Compound  Symmetry  Method  Remark  ΔE (vs. P3221 phase) [meV/atom]
SiO₂ (silicon dioxide)  I4₁/amd, tetragonal  PBEsol  -  125.1
fluorite-type stannic oxide  -  rSCAN  doubtful: it includes the strain energy of another functional's geometry  -160.7
Se (selenium)  P3₁21, trigonal  PBE  doubtful: it includes the strain energy of another functional's geometry  -0.05
rutile GeO2  P42/mnm  PBEsol  doubtful: it includes the strain energy of another functional's geometry  -141.3